orthorhombic perovskite O3PbZr (Pbam), Mo_Zr / DD-RSH-CAM (remark: this charge state isn't settled) / r_min(Mo–O), charge state q = -1 2.10 angstrom / Mo off-site displacement, q = -1 0.10 angstrom / r_min(Mo–O), charge state q = -3 2.07 angstrom / Mo off-site displacement, q = -3 0.10 angstrom